First-principles data

Formula & Symmetry & measured & Functional & Reuss lower bound on the bulk modulus at room temperature from GGA-PBEsol [GPa] \\
\hline
LaTh & Fd-3m, no. 227 & - & PBEsol, Reuss's bound at 300 K & 40.2 \\
Ba4Bi3 & I-43d & - & PBEsol, Reuss's bound at 300 K & 25.7 \\
LaTcSi3 & I4mm, no. 107 & - & PBEsol, Reuss's bound at 300 K & 109 \\
TaPdPt2 & Pmmn & - & PBEsol, Reuss's bound at 300 K & 266.6 \\
BeB2C2 & Pmmn, no. 59 & - & PBEsol, Reuss's bound at 300 K & 163.5 \\
PrRe2B2 & Fddd & - & PBEsol, Reuss's bound at 300 K & 190 \\
Ni3Si7P10 & Cm, no. 8 & - & PBEsol, Reuss's bound at 300 K & 110.1 \\
NbBeB & I41md & - & PBEsol, Reuss's bound at 300 K & 230 \\
Yb2AlGe2 & P4/mbm, no. 127 & - & PBEsol, Reuss's bound at 300 K & 67.2 \\
Yb2Tl & Pnma, no. 62 & - & PBEsol, Reuss's bound at 300 K & 33 \\
ScZr & C2/m, no. 12 & - & PBEsol, Reuss's bound at 300 K & 76 \\
NaHoGa4 & P-6m2, no. 187 & - & PBEsol, Reuss's bound at 300 K & 55 \\
Mo3Al8 & C2/m, no. 12 & - & PBEsol, Reuss's bound at 300 K & 143.9 \\
Ho2CoGe6 & Amm2 & - & PBEsol, Reuss's bound at 300 K & 90.4 \\
GdMnNiB6 & Imm2, no. 44 & - & PBEsol, Reuss's bound at 300 K & 222.2 \\
MgNiGa & Imma & - & PBEsol, Reuss's bound at 300 K & 102.4 \\
LuTiN2 & R-3m, no. 166 & - & PBEsol, Reuss's bound at 300 K & 228 \\
ZrNbSi & I4/mmm, no. 139 & - & PBEsol, Reuss's bound at 300 K & 156.8 \\
Zr2CS MAX phase & - & bulk modulus 186 GPa (MAX phase) & PBEsol, Reuss's bound at 300 K & 175 \\
filled skutterudite BaRu4Sb12 & - & - & PBEsol, Reuss's bound at 300 K & 98.6 \\
SmCd2 & P6/mmm, no. 191 & - & PBEsol, Reuss's bound at 300 K & 49 \\
ErMg3 & Pm-3m, no. 221 & - & PBEsol, Reuss's bound at 300 K & 40.2 \\
NbNiB2 & Pnma, no. 62 & - & PBEsol, Reuss's bound at 300 K & 278.6 \\
RaOs4Sb12 & Im-3, no. 204 & - & PBEsol, Reuss's bound at 300 K & 104.1 \\